crystal & system & theory & remark & kinetic energy left in the outward centre-of-mass motion of SiCl once free of the surface, estimated for a recoil of 9.184 eV [eV] \\
\hline
surface obtained by adding 0.8 HCl units per nm² to clean Si(100) with p(2×2) dimer buckling & recoil ejection of SiCl from the surface, entire SiCl fragment knocked perpendicularly away from the surface, initially held by 3 Si–Si bonds with its Si atom 1.94 Å lower than the highest atom, lateral cell area 1.18 nm², 0 K & r2SCAN molecular dynamics & not checked against measurements & 0.03 \\